First-principles data

Formula	Space group	System	Method	Remark	Result
Mn2PdNi9	P4/mmm	-	SevenNet-l3i5 (machine-learned potential)	-	E_f -0.05 eV/atom
Sc5Cu5O13	P1	Zn substituting for Cu (site 5 of 5), 1 in 10	r2SCAN+D3(BJ)-ATM	-	total spin magnetic moment of the cell 4.995 Bohr magnetons; largest atomic spin magnetic moment 0.621 Bohr magnetons
MnGeCl4	C2/m	-	PBEsol+DMFT	-	maximum PM-phase persistent d-shell moment 4.870 Bohr magnetons; maximum instantaneous local moment of a d shell 4.883 Bohr magnetons
Pt3Cu5	R-3m	neutral antisite Pt on the Cu sublattice (site 2 of 3), in the copper-rich limit, using a cell of 32 atoms	PET-OMat-S (machine-learned potential)	-	ΔEf 0.16 eV
HfN	P63/mmc	O substitutional on N, 1 out of 24	MACE-MPA-0 (machine-learned potential)	-	ΔE_sub -1.52 eV
TaW3Mo	Fmm2	-	SOGGA	-	volume 15.9 Å3/atom
ZrNb2WN4(11-20)	P3m1	5.9 Å thick film	optPBE-vdW	-	work function 4.01 eV
RhZnSb	F-43m	neutral Rh vacancy, 24-atom cell	DFT-HSE06	-	average DOS within approximately ±0.4 eV of the Fermi level 0.452 states/eV per atom
NiSn3(0001)	P63/m	7.9 Å thick film	r2SCAN+rVV10	doubtful	average DOS within approximately ±0.2 eV of the Fermi level 0.541 states/eV per atom
Ca2RuGa3(10-10)	P63/mmc	9.5 Å thick film	DFT-HSE06	-	work function 2.65 eV
CsRbNbCl4Br2	I-4m2	-	PET-OMat-S (machine-learned potential)	-	transverse sound velocity vt of the polycrystalline aggregate 0.974 km s⁻¹; θD^el 100.4 K
RbSr2TaO5	Immm	(010) surface, 12.5 Å film	DFT-r2SCAN	-	surface energy σ 1.07 J m-2